Calculated properties

Crystal & Space group & Case & Method & Remark & Result \\
\hline
BaPd(PO$_{4}$)$_{2}$ & C2/m & electrons in the conduction band & HSE06 + SOC & - & highest power factor over relaxation time (300 K) 19 ×10¹⁰ W/(m K² s); highest power factor over relaxation time (600 K) 32 ×10¹⁰ W/(m K² s); highest power factor over relaxation time (900 K) 38 ×10¹⁰ W/(m K² s) \\
LaPS & Pnma & at 600 K & r2SCAN meta-GGA & metallic, and in good metals electrons carry most of the heat; the lattice part leaves out scattering by electrons, so may be too high & lattice thermal conductivity (a) 1.7 W/(m K); lattice thermal conductivity (b) 4.7 W/(m K); lattice thermal conductivity (c) 3.4 W/(m K) \\